First-principles data

Calculations on the barium indium bromide BaIn₂Br₆ (R3, rhombohedral) with r2SCAN+rVV10 yield a nearest-neighbour In–Br distance of 2.67 Å and a nearest-neighbour Ba–Br distance of 3.25 Å.
With r2SCAN+rVV10, we obtain for RbKSnSeS₂ (P-1, triclinic) a nearest-neighbour Sn–S distance of 2.34 Å, a nearest-neighbour Sn–Se distance of 2.46 Å, a nearest-neighbour K–S distance of 3.12 Å and a nearest-neighbour Rb–S distance of 3.37 Å.